Simulation summary

| Crystal | Symmetry | System | Functional | Remark | Result |
|---|---|---|---|---|---|
| HoOH | No. 216 | - | GGA-PBEsol | - | magnetic moment 1.3 μB per atom |
| ZrTaSiGe3 | No. 25 | 2 + 2 superlattice | PET-MAD-S 1.6 (machine-learned potential) | - | volume 17 Å³ per atom |
| TaNbS4 | No. 156 | 4 + 4 superlattice | HSE06+D3(BJ) | - | volume 18 Å³ per atom |
| stannic sulfide (SnS2) | No. 122 | - | PBEsol+D3(BJ) | - | electron effective mass 0.37 electron masses |
| Pt3PdCoNiSi6 | No. 6 | - | HSE | - | formation energy -0.6 eV per atom |
| MnAl2Ga | No. 194 | - | GGA-PBEsol | - | formation energy -0.1 eV per atom |
| Hf3Si | No. 223 | - | DFT-LDA | doubtful: it includes the strain energy of another functional's geometry | formation energy -0.3 eV per atom |
| BaCaAg4 | No. 47 | 1 + 1 superlattice | HSE | doubtful: it includes the strain energy of another functional's geometry | formation energy -0.2 eV per atom |
| SnAsSe3 | - | nanosheet, two layers, parallel, Se over a deeper Se | HSE06+D3(BJ) | - | work function 5.2 eV |
| CaUSi4 | No. 51 | 2 + 2 superlattice | GGA-PBEsol | not the ground state | mean distance from Ca to its 12 nearest neighbours 3.056 Å |
| SrCaMg2Cu4 | No. 123 | 1 + 1 superlattice | GGA-PBEsol | - | formation energy 0.0 eV per atom |
| Sc2AuCd | No. 123 | - | r²SCAN | - | formation energy -0.6 eV per atom |
| Zn2Sn2Ge2P2BiAs | No. 1 | 2 + 2 superlattice | v2-sregTM | - | density of states within about 0.4 eV of the Fermi level 0.137 states/eV per atom |
| InGaSSe2 | - | nanosheet, two layers, parallel, Se over Se | r²SCAN-L | - | calculated band gap 0.0 eV |
| Cr3Mo3Ge2 | No. 155 | 1 + 1 superlattice | GGA-PBEsol | - | density of states within about 0.4 eV of the Fermi level 0.675 states/eV per atom; shear modulus (Hill average) 128.1 GPa; Young's modulus (Hill average) 328.5 GPa; highest zone-centre vibration of the computed cell 283.7 cm⁻¹; Poisson's ratio (Hill average) 0.282; longitudinal speed of sound in a polycrystal 6.769 km/s |
| AgScS2 | No. 122 | - | r²SCAN | doubtful | hole mass (harmonic mean over directions) 1.398 m_e |